DFT results

With r²SCAN + spin-orbit coupling, we obtain for CsAg<sub>3</sub>Cd<sub>4</sub>F<sub>12</sub> in Im-3 a VB split-off energy of 0.001 eV, a spin splitting ΔE<sub>VB</sub> of 0.00 meV, a valence-band linear Rashba/Dresselhaus spin-splitting coefficient of 0.00 eV Å, a spin splitting of the conduction band of 0.00 meV and a conduction-band spin-splitting coefficient α of 0.00 eV Å.
Calculations on SrMgInGe<sub>2</sub> in I-4m2 with DFT (r2SCAN) yield a Mg quadrupolar coupling magnitude of 1.05 MHz, a highest nuclear quadrupole resonance frequency of magnesium of 0.315 MHz, a V<sub>zz</sub>(In) of 3.48 ×10²¹ V/m², an In quadrupolar asymmetry parameter η<sub>Q</sub> of 0.00, an In quadrupolar coupling magnitude of 64.9 MHz and a highest nuclear quadrupole resonance frequency of indium of 10.8 MHz.
With r²SCAN+rVV10, we obtain for KTlIn<sub>2</sub>Te<sub>4</sub> in I422 a V<sub>zz</sub>(K) of 0.64 ×10²¹ V/m², a K quadrupolar asymmetry parameter η<sub>Q</sub> of 0.00, a K quadrupolar coupling magnitude of 0.931 MHz, a highest nuclear quadrupole resonance frequency of potassium of 0.466 MHz, a V<sub>zz</sub>(Tl) of 2.60 ×10²¹ V/m² and a Tl quadrupolar asymmetry parameter η<sub>Q</sub> of 0.00.
Calculations on Y2CuSn in Amm2 with DFT (r2SCAN) yield a n(Sn 5p) per atom summed over filled states of 3.4 and an occupied Sn 5p band centre relative to E<sub>F</sub> of -2.20 eV.